[B2GP-PLYP-D3(BJ)//ωB97X-D3(BJ)] reaction BCl2(OH)(g) + e⁻ → BCl2⁻(g) + OH(g) (remark: not checked against measurements): thermochemical reaction threshold ΔE(0 K) = 5.01 eV
[PBE0-D3(BJ)//ωB97X-D3(BJ)] the gas-phase dissociative electron attachment e⁻ + SnMe3F → SnMe2F⁻ + CH3 (remark: not checked against measurements): thermochemical reaction threshold ΔE(0 K) = 0.86 eV
[r2SCAN-D4//ωB97X-D3(BJ)] gas-phase dissociative electron attachment e⁻ + SbCl2(SMe) → SbCl2 + SMe⁻ (remark: not checked against measurements): thermochemical reaction threshold ΔE(0 K) = 0.76 eV
[ωB97M-V//ωB97X-D3(BJ)] gas-phase dissociative ionization e⁻ + InMe(NMe2) → In(NMe2)⁺ + CH3 + 2 e⁻ (remark: not checked against measurements): thermochemical reaction threshold ΔE(0 K) = 7.67 eV
[r2SCAN-D4//ωB97X-D3(BJ)] Cl⁻ production by DEA to gas-phase TaCl(NH2) with Ta(NH2) as the neutral fragment (remark: not checked against measurements; a ground state's spin is unsure): thermochemical reaction threshold ΔE(0 K) = 1.54 eV
[ωB97M-V//ωB97X-D3(BJ)] the gas-phase dissociative electron attachment e⁻ + ICN → CN + I⁻, parent molecule: cyanogen iodide (remark: not checked against measurements): thermochemical reaction threshold ΔE(0 K) = 0.55 eV
[CCSD(T)//ωB97X-D3(BJ)] gas-phase dissociative ionization e⁻ + ZnMeEt → ZnEt⁺ + CH3 + 2 e⁻ (remark: not checked against measurements): thermochemical reaction threshold ΔE(0 K) = 10.12 eV
[ωB97M-V//ωB97X-D3(BJ)] the gas-phase dissociative ionization e⁻ + GeMe2Cl → GeMe2⁺ + Cl + 2 e⁻ (remark: not checked against measurements): thermochemical reaction threshold ΔE(0 K) = 10.94 eV
[CCSD(T)//ωB97X-D3(BJ)] fragmentation of a free RuO molecule into Ru⁺ + O⁻ by inelastic electron scattering (remark: not checked against measurements; some of this molecule's thresholds have a large triples correction; includes a large, rough spin-orbit shift; an atom's spin-orbit lowering may be too small): thermochemical reaction threshold ΔE(0 K) = 10.66 eV
[PBE0-D3(BJ)//ωB97X-D3(BJ)] the gas-phase dissociative electron attachment e⁻ + Ta(NtBu)(NEt2)3 → Ta(NEt2)3⁻ + NtBu (remark: not checked against measurements; the double hybrid and the other functionals disagree): thermochemical reaction threshold ΔE(0 K) = 6.25 eV
[B2GP-PLYP-D3(BJ)//ωB97X-D3(BJ)] gas-phase EI fragmentation GeCl3(OAc) + e⁻ → [GeCl2(OAc)]⁺ + Cl + 2e⁻ (remark: not checked against measurements): thermochemical reaction threshold ΔE(0 K) = 10.93 eV
[ωB97M-V//ωB97X-D3(BJ)] gas-phase dissociative ionization e⁻ + YCl2(OiPr) → YCl2 + OiPr⁺ (rearranged) + 2 e⁻ (remark: not checked against measurements): thermochemical reaction threshold ΔE(0 K) = 10.70 eV
[PBE0-D3(BJ)//ωB97X-D3(BJ)] I⁻ production by DEA to gas-phase SnBrI3 with SnBrI2 as the neutral fragment (remark: not checked against measurements): thermochemical reaction threshold ΔE(0 K) = -0.69 eV
[ωB97M-V//ωB97X-D3(BJ)] gas-phase dissociative electron attachment e⁻ + n-Si4H10 → SiH3SiH2SiH2⁻ + SiH3, parent molecule: tetrasilane (remark: not checked against measurements): thermochemical reaction threshold ΔE(0 K) = 1.14 eV
[B2GP-PLYP-D3(BJ)//ωB97X-D3(BJ)] F⁻ production by DEA to gas-phase CoF(NH2) with Co(NH2) as the neutral fragment (remark: not checked against measurements): thermochemical reaction threshold ΔE(0 K) = 2.29 eV
[B2GP-PLYP-D3(BJ)//ωB97X-D3(BJ)] gas-phase ion-pair formation e⁻ + GeMe2(NH2) → GeMe2⁺ + NH2⁻ + e⁻ (remark: not checked against measurements): thermochemical reaction threshold ΔE(0 K) = 9.71 eV